First-principles data

According to HSE12s, tetragonal W₄VRu [P4/mmm, No. 123] has an electronic DOS in a window of about ±0.2 eV centered on the Fermi energy of 0.593 states/eV per atom.
At the DFT-LDA level, orthorhombic CoCuAl₂ [Cmme, No. 67] (lattice fixed to that of IrCuAl₂) shows an electronic DOS in a window of about ±0.2 eV centered on the Fermi energy of 0.123 states/eV per atom.